HfO2(-111) (monoclinic, clean surface), F atom (bonded to W; one of 4 alike) of intact adsorbed WF6, surface coverage 0.76 nm⁻² by HSE06 ΔSCF on r2SCAN+rVV10 geometries (remark: its lab check passed, but had no case like this; at best metastable, as a reacted form is lower) -> F 1s XPS binding energy referred to the vacuum level of the surface before adsorption and calibrated to a single measured peak 690.42 eV